Calculated properties

WC run on TiBiScRuO6 (space group #146) (remark: doubtful: it includes the strain energy of another functional's geometry) finished: energy of mixing from TiBiSc2O6 and TiBiRu2O6 in the R3 structure = -9.698 meV/atom